Computed values

| compound | symmetry | case | functional | change in volume [%] |
|---|---|---|---|---|
| trigonal Al₄N₂AsSb | P3m1, #156 | under 10 GPa | GGA-PBEsol | -8.799 |
| tetragonal C₃H₉In | P4₂/n, #86 | under 4.5 GPa | rVV10 | -18.87 |
| rhombohedral ordered Hf₀.₇₅Ti₀.₂₅O₂ | R-3m, #166 | under 4 GPa | HSE06 | -1.385 |
| tetragonal PbAgOBr | P4/nmm, #129 | under 1 GPa | r2SCAN+rVV10 | -4.688 |
| hexagonal Fe-Co-Pt compound FeCoPt | P6₃/mmc, #194 | under 4.5 GPa | GGA-PBEsol | -1.778 |
| β-niobium hemicarbide | P-31m, #162 | under 6 GPa | r²SCAN | -2.262 |
| rhombohedral Sc₂GeO₄ | R-3m, #166 | under 4.5 GPa | r²SCAN | -6.957 |
| rhombohedral RbPrSe₂ (rubidium praseodymium selenide) | R-3m, #166 | under 1.5 GPa | GGA-PBEsol | -3.646 |
| rhombohedral KScIn₂Br₆ (potassium scandium indium bromide) | R3, #146 | under 1.5 GPa | GGA-PBEsol | -12.11 |
| tetragonal Fe₂TeS₆ | P4₂/mnm, #136 | under 20 GPa | r²SCAN | -20.10 |
| Mg2ScPd9 | R-3m | at 16 GPa | r²SCAN | -8.633 |
| rhombohedral ordered Zr₀.₇₅Ti₀.₂₅S₂ | R-3m, #166 | under 4 GPa | HSE06+D3 | -10.27 |